Computed values

- Si(111), with one H on each top Si atom, etch step (*Si)SiH2(OH) + HF(g) + H2O(g) → *SiH + H2O(g) + SiH2F(OH)(g) (HF breaking the last Si-Si back bond, with H2O as the proton's relay), 1.15 nm² cell: rev-vdW-DF2//r2SCAN+rVV10 (remark: not checked against measurements) total binding energy of the two co-adsorbed molecules before reaction (negative if bound) -0.90 eV, overall reaction energy, separated reactants to separated products -1.18 eV, reaction energy to the adsorbed products, referenced to the separated reactants, excluding desorption -1.55 eV, E_des of both gaseous products 0.37 eV
- SiO2(101) surface (α-cristobalite) bearing 4.9 OH/nm² as single silanols, reaction O-GaMe2* + H2O + H2O → O-GaMe(OH)* + CH4 + H2O (co-reactant's ligand exchange; following O-H* + GaMe3 → O-GaMe2* + CH4; the grafted Ga is bonded to one O and one OH of the surface), slab model with a 1.63 nm² lateral cell: ωB97M-V//r2SCAN+rVV10 with a CCSD(T) cluster correction (remark: not checked against measurements) adsorption energy of both molecules together, before reaction, negative if bound -1.43 eV, reaction energy ΔE, separated reactants → separated products -1.11 eV, reaction energy to the adsorbed product state, referenced to the separated reactants, before desorption -2.09 eV, energy required to desorb both gaseous products 0.97 eV
- β-Si3N4(0001) with 6.0 surface NH2 and 6.0 surface NH species per square nanometre, reaction N-AlMe2* + NH3 + NH3 → N-AlMe(NH2)* + CH4 + NH3 (co-reactant's ligand exchange; following N-H* + AlMe3 → N-AlMe2* + CH4; the grafted Al is bonded to one N and two NH2 of the surface), slab model with a 1.50 nm² lateral cell: HSE06-D3(BJ)//r2SCAN+rVV10 (remark: not checked against measurements) adsorption energy of both molecules together, before reaction, negative if bound -0.76 eV, ΔE_rxn from the separated reactants to the separated products, at the most favourable site found -1.21 eV